Calculated properties

crystal	system	method	remark	quadrupole coupling C_Q of ¹⁷O [MHz]
amorphous In-Ga-Zn oxide (In:Ga:Zn = 1:2:1)	O atom (bonded to 1 In and 2 Ga; 3.41 Å from the defect) at interstitial H (charge +1; as a hydroxyl; nearest metals Ga at 2.4 Å, In at 2.6 Å, In at 2.7 Å, In at 2.9 Å and In at 3.0 Å)	LAK on r²SCAN geometries	such values missed their lab check; a learned potential made the glass; the sign means little, as η is near 1	2.80
a-InGaZnO (In:Ga:Zn = 4:1:1)	O atom (bonded to 1 In and 2 Ga at 1.81 to 2.35 Å), pristine, quenched model 2	HSE06 on r²SCAN geometries	such values missed their lab check; a learned potential made the glass	4.98
a-InGaZnO₄ (cooling rate 270 K/ps)	O atom (bonded to 2 In and 1 Ga; 3.21 Å from the defect) at interstitial H (charge -1; as H on metal; nearest metals Ga at 1.7 Å, Zn at 1.8 Å, Zn at 2.6 Å, In at 3.0 Å and Ga at 3.1 Å)	LAK on r²SCAN geometries	such values missed their lab check; a learned potential made the glass; usually not the lowest form at this charge	4.80
a-InGaZnO (In:Ga:Zn = 3:1:2)	O atom (bonded to 2 In and 1 Zn at 1.96 to 2.34 Å), pristine, quenched model 3	LAK on r²SCAN geometries	such values missed their lab check; a learned potential made the glass; the sign means little, as η is near 1	-4.35